DFT results

According to DFT-PBEsol, SrY2S3 (P-3m1) (P3m1 order with 33% unlike pairs) has an enthalpy of formation of -2.16 eV per atom.
According to PET-OMat-S (machine-learned potential), monoclinic MnSc₂C₂ (C2/m) has an enthalpy of formation of -0.49 eV per atom.
At the PET-OMat-S (machine-learned potential) level, tetragonal Co₃Ni₂ (I4/mmm) shows an enthalpy of formation of 0.00 eV per atom.
According to DFT-HSE06, tetragonal Pt₈MoV (P4/m) has an enthalpy of formation of -0.36 eV per atom.
According to mBEEF, rhombohedral MoTaHfS₆ (R3) (remark: doubtful: it includes the strain energy of another functional's geometry) has an enthalpy of formation of -1.08 eV per atom.
At the DFT-HSE06 level, Mg2CdSnSe4 (C2) (remark: doubtful: it includes the strain energy of another functional's geometry) shows an enthalpy of formation of -0.90 eV per atom.
At the rev-vdW-DF2 level, orthorhombic W₇Ta (Cmmm) shows an enthalpy of formation of -0.05 eV per atom.
At the DFT-r2SCAN level, orthorhombic Al₃CoNb₂ (Cmmm) shows an enthalpy of formation of -0.33 eV per atom.
According to DFT-r2SCAN, tetragonal Ga₄MoVHf (I4̄m2) has an enthalpy of formation of -0.35 eV per atom.
At the DFT-PBEsol level, MnFe4Co2Pd (P4/mmm) shows an enthalpy of formation of 0.13 eV per atom.
At the DFT-r2SCAN level, ScCsSe2 (R-3m) shows an enthalpy of formation of -1.85 eV per atom.
At the DFT-HSE06 level, ZnSc2SnO6 (R3) (remark: doubtful: it includes the strain energy of another functional's geometry) shows an enthalpy of formation of -2.66 eV per atom.
At the PET-OMAD-S (machine-learned potential) level, InGaAl5As7 (R3m) shows an enthalpy of formation of -0.37 eV per atom.
According to DFT-r2SCAN, cubic Sn₂Cu (Fm3̄m) has an enthalpy of formation of 0.09 eV per atom.
At the DFT-PBEsol level, orthorhombic Ni₄Hf₃Si₄ (Immm) shows an enthalpy of formation of -0.93 eV per atom.
At the DFT-r2SCAN level, cubic InFeRuV (F4̄3m) (remark: doubtful: a missing or small moment may come from starting with too little spin, or none) shows an enthalpy of formation of 0.05 eV per atom.
According to DFT-PBEsol, rhombohedral Al₄AgCu₃O₈ (R3̄m) has an enthalpy of formation of -2.08 eV per atom.
At the optB88-vdW level, tetragonal ZnPt₃Sc₄ (P4/mmm) shows an enthalpy of formation of -1.12 eV per atom.
At the DFT-r2SCAN level, rhombohedral Pb₅Mg₂S₅Se₂ (R3m) shows an enthalpy of formation of -0.90 eV per atom.
According to DFT-PBEsol, orthorhombic ordered In₀.₈Al₀.₂P₀.₂Sb₀.₈ (Imm2) has an enthalpy of formation of -0.09 eV per atom.
According to DFT-r2SCAN, trigonal Sr₃Al₃Si₂VO₁₄ (P321) has an enthalpy of formation of -3.25 eV per atom.
According to optB86b-vdW, orthorhombic Al₈Ni₂Rh₄RuIr (Imm2) (remark: doubtful: it includes the strain energy of another functional's geometry) has an enthalpy of formation of -0.89 eV per atom.
According to DFT (LDA), tetragonal Zr₂Ba₂N₅ (P4/mmm) (remark: doubtful: it includes the strain energy of another functional's geometry) has an enthalpy of formation of -1.07 eV per atom.
According to rVV10, trigonal Zr₄VS₆Se₄ (P3m1) has an enthalpy of formation of -1.38 eV per atom.